Computed values

Formula & Space group & Case & Theory & Remark & Result \\
\hline
4H-SiC & - & S_C–v_Si pair, 4H polytype, charge +1, spin 3/2, on the hexagonal site of Si and the quasi-cubic site of C, about Cs symmetry, nucleus: C with 4 Si at 1.88 to 1.89 Å, 2.91 Å from the atom with the most spin, mean of 2 alike & DD-PBE0 on HSE06 geometries & a state with opposed spins is lower; the ground state is unsure & ¹³C Fermi contact term a 6.08 MHz; b(¹³C) (where A∥ = a + 2b) 1.86 MHz; net unpaired spin inside the atomic Voronoi polyhedron 0.050 electrons \\
cubic C & Fd-3m, cubic & As_C–C_i pair, charge +2, spin 1/2, about Cs symmetry, nucleus: C with 3 C at 1.40 to 1.49 Å and 1 As at 1.82 Å, 2.15 Å from the atom with the most spin & r2SCAN on HSE06 geometries & in a test radical the isotropic part was over 25% off the all-electron value & ¹³C Fermi contact term a 85.9 MHz; b(¹³C) (where A∥ = a + 2b) 11.6 MHz \\
alpha-Al2O3 & - & C_Al–Zn_Al pair, charge +3, spin 3/2, about C3 symmetry, nucleus: C with 3 O at 1.29 Å, part of the defect, 2.86 Å from the atom with the most spin & r2SCAN on HSE06 geometries & a state with opposed spins is lower; the ground state is unsure; in a test radical the isotropic part was over 25% off the all-electron value & ¹³C Fermi contact term a 0.16 MHz; b(¹³C) (where A∥ = a + 2b) 0.26 MHz \\